At the PET-OMat-S (machine-learned potential) level, Fe4 Ni2 Pd1 Pt1 in Cmmm, no. 65 (at 10 GPa) shows a GH of 133.6 GPa, a VRH-averaged elastic modulus E of 356.1 GPa, a Voigt-Reuss-Hill Poisson ratio ν_VRH of 0.333, a polycrystalline longitudinal sound velocity of 6.725 km/s, an isotropic aggregate VS of 3.365 km/s and an elastic Debye temperature θD of 500.8 K. According to GGA-PBEsol, Fe1 Ga2 Ti2 in P4/mbm, no. 127 has a volume per atom of 14.7 Å³ per atom. According to HSE12s, MgCdIn4Se8 in R3m has a calculated band gap of 0.60 eV. At the GGA-PBEsol level, C2 Cs1 Pd1 Rb1 in P3m1, no. 156 (remark: doubtful) shows a hole effective mass mh* harmonically averaged over directions of 0.584 m_0. At the r²SCAN level, Na2 Ni1 S2 in Ibam, no. 72 (remark: not the ground state) shows a net spin moment of 0.40 Bohr magnetons per atom. At the r2SCAN+rVV10 level, Hf3 Se7 Sn1 Te1 in P3m1, no. 156 shows a density of 7.020 g/cm^3, an average nearest-neighbor distance of 2.699 Å, a cell length a of 3.794 Å, a c lattice constant of 25.32 Å and an average distance from the Sn site to its 6 nearest neighbors of 2.801 Å. According to PET-OMat-S (machine-learned potential), Al1 In4 P5 in I-4m2, no. 119 has a compression modulus of 63 GPa. At the PET-OMat-S (machine-learned potential) level, Al2 Cu1 I1 S3 in Cm, no. 8 shows a compression modulus of 46 GPa. At the MACE-MPA-0 (machine-learned potential) level, Al1 Ga2 Hf1 in P4/mmm, no. 123 shows a ΔHf of -0.37 eV atom⁻¹. According to SevenNet-l3i5 (machine-learned potential), Ge3 Ni1 Pd3 Ti2 in Amm2, no. 38 (+3% biaxial strain in the (001) plane, other dimensions held) has a strain energy per atom of 25.59 meV atom⁻¹ and an average of the two in-plane principal stresses (tension taken as positive) of 8.225 GPa. At the HSE level, germanium antimonide in Pmna, no. 53 shows a ΔHf of 0.31 eV atom⁻¹. At the GGA-PBEsol level, Al3 B3 N3 P2 Sb1 in P31m, no. 157 shows a calculated minimum vertical band gap of 0.521 eV. According to GGA-PBEsol, Hg1 S1 Se1 Zn1 in R3m, no. 160 has a compression modulus of 60 GPa. At the PET-OMat-S (machine-learned potential) level, Mn1 Ni5 Pd2 in I4/mmm, no. 139 shows a GH of 76.69 GPa, a VRH-averaged elastic modulus E of 200.7 GPa, an elastic tensor component C11 of 242.8 GPa, an elastic tensor component C12 of 140.3 GPa, an elastic tensor component C13 of 146.8 GPa and an elastic tensor component C33 of 218.5 GPa. According to LDA, Y2BiO2 in I4/mmm has a density of states within about 0.2 eV of the Fermi energy of 0.118 states/eV per atom. According to r²SCAN, Au2 Ga1 In1 Y4 in R-3m, no. 166 has a density of 8.068 g/cm^3, an average nearest-neighbor distance of 3.081 Å, a cell length a of 5.140 Å, a c lattice constant of 25.21 Å and an average distance from the Au site to its 14 nearest neighbors of 3.364 Å. At the PBEsol+DMFT level, delafossite PdCoO2 (+3% shear strain between [1-100] and [0001]) shows a maximum long-time d-shell magnetic moment in the paramagnetic phase of 0.061 μ_B, a maximum instantaneous local moment of a d shell of 1.033 μ_B and a mass enhancement factor of 1.230. According to HSE, SrZnSi2O6 in R-3 (on the lattice of SrZnC2O6) has a conduction-band effective mass of 0.45 m_0. According to MGGAC, Sr2FeIr4Ge3 in P-4m2 (+1.5% uniaxial strain along [110]) has a density of states within about 0.2 eV of the Fermi energy of 0.481 states/eV per atom, an electron spin polarization in an energy window around EF of -32.76 % and a largest local magnetic moment (spin contribution) of 3.249 μ_B. According to LDA+U+SOC, K1 O8 Te2 V1 in C2/m, no. 12 has a calculated band gap of 0.00 eV. At the r²SCAN level, La3ZnN in P4/mmm shows a ΔHf of -0.78 eV atom⁻¹. At the rSCAN level, AgAlSnS4 in C2 shows a hole effective mass mh* harmonically averaged over directions of 1.432 m_0. At the r²SCAN level, O1 Sb1 Te1 in I4/mmm, no. 139 shows a volume per atom of 22.2 Å³ per atom. According to GGA-PBEsol, Co5 P2 Y2 in P4/mmm, no. 123 (+3% biaxial strain in the (001) plane) has an ε⊥ (normal to the (001) plane) of -2.669 %. At the LDA level, Ag2 Au3 Ca1 Mg1 in C2, no. 5 (remark: doubtful) shows a density of states within about 0.2 eV of the Fermi energy of 0.348 states/eV per atom. According to TM, C3H6N6O5 in P21/c, no. 14 (at 6 GPa) has a hole effective mass mh* harmonically averaged over directions of 5.350 m_0. At the optB86b-vdW level, As1 S4 Sb2 in R-3m, no. 166 (remark: doubtful: it includes the strain energy of another functional's geometry) shows a ΔHf of -0.22 eV atom⁻¹. At the r²SCAN level, B3 Nb2 Zr2 in C2/m, no. 12 shows an average distance from the B site to its 6 nearest neighbors of 2.357 Å. According to AM05, Nb2 Sn1 in P63/mmc, no. 194 has a density of states within about 0.2 eV of the Fermi energy of 0.973 states/eV per atom. At the TASK level, Br1 H1 O1 Sr1 in C2/m, no. 12 shows a calculated minimum vertical band gap of 7.312 eV. According to HSE, Sr2TiBiO6 in R-3 has a calculated band gap of 0.00 eV. According to r²SCAN, Cu2ZnSnS4 in Ama2 (+2.4% uniaxial strain along [100], other dimensions held) has an optical reflectivity at a wavelength of 589 nm of 22.23 %, a 589 nm refractive index of 2.619, an extinction coefficient at 589 nm of 0.611, a 193 nm refractive index of 2.475 and an extinction coefficient at 193 nm of 1.798. Experimentally, unstrained Cu2ZnSnS4 (I-4) has a refractive index of 2.812 (at 619.9 nm, 300 K, spectroscopic ellipsometry).